DFT results

double perovskite Ba₂LuSbO₆, neutral V(Sb) center, 40-atom cell
functional: r2SCAN
cell spin magnetic moment: 5 μ_B
largest atomic spin magnetic moment: 0.580 μ_B

Sr₃Y₂Pt₄ [C2/m, monoclinic]
functional: SG4
remark: doubtful: it includes the strain energy of another functional's geometry
enthalpy of formation: -0.67 eV atom⁻¹